First-principles data

PdAl₂Br₈ (C2/m)
functional: r2SCAN+rVV10
modulus of rigidity: 5 GPa
Young's modulus: 14 GPa

Sc₂₃MoSe₂₄S₂₄ (P1)
functional: r²SCAN
modulus of rigidity: 31 GPa
Young's modulus: 78 GPa

BaCa4Si2N6 (C2/c)
functional: r²SCAN
modulus of rigidity: 42 GPa
Young's modulus: 110 GPa

YNi₃Zn₉ (C2/m)
functional: r²SCAN
modulus of rigidity: 53 GPa
Young's modulus: 137 GPa